Calculated properties

orthorhombic YBiO2Se (space group Cmcm) was studied in HSE06, where its longest O–neighbour distance in the first coordination sphere equals 2.266 Å.
monoclinic BaCa3O12 (space group C2) was studied in vdW-DF3-opt2, where its mean atomic volume equals 13.3 Å³/atom.
tetragonal UPd2Si2 (space group I4/mmm) was studied in PBEsol, where its D_calc equals 10.28 g cm⁻³, its avg. NN distance r_NN equals 2.506 Å, its a equals 3.999 Å, its lattice constant c equals 10.24 Å and its mean distance between the palladium site and the 4 closest atoms equals 2.450 Å. As measured, it has a = 4.097, c = 10.046 Å (ThCr2Si2 type).
WMoN2 (space group P-6m2) was studied in HSE06, where its electronic density of states near the Fermi level (within about 0.2 eV) equals 0.427 states/eV per atom and its mean magnitude of the group velocity on the Fermi surface equals 7.610 10⁵ m/s.
orthorhombic CuAg5 (space group Cmmm) was studied in EAM (force field), where its bulk modulus equals 115 GPa.
AlB2-type TaB2 (space group P6/mmm) was studied in LDA, where its electronic density of states near the Fermi level (within about 0.2 eV) equals 0.320 states/eV per atom and its mean magnitude of the group velocity on the Fermi surface equals 9.024 10⁵ m/s.
Within HSE06, rhombohedral Sc2TeSe (space group R3m) (R3m chemical order, 55% hetero-pairs) is found to have a computed band gap E_g of 0.00 eV.
H3CdSBr3 (space group P1) was studied in LDA (remark: doubtful), where its hole conductivity effective mass (directional harmonic mean) equals 0.923 m0.
Within SevenNet-0 (machine-learned potential), CoAgNi5 (space group R3m) is found to have a lowest ω_opt(Γ) (< 0 if imaginary) of 40.33 cm⁻¹.
tetragonal CuAgB2Se4 (space group I-4) (biaxial ε_∥ = +0.5%, (001) plane) was studied in r2SCAN, where its mean atomic volume equals 18.1 Å³/atom.
rhombohedral Ba3NiO4 (space group R-3c) (biaxial ε_∥ = +1%, (0001) plane) was studied in PBEsol, where its highest spin moment of any atom equals 1.249 μ_B, its strain energy equals 1.686 meV per atom and its average in-plane stress (tensile positive) equals 1.637 GPa.
Within HSE06+BSE, tetragonal NbSbO5 (space group P4/nmm) is found to have an E_b^exc of the direct-exciton ground state of 0.541 eV and a refractive index at λ = 589 nm from the Bethe–Salpeter equation of 2.128.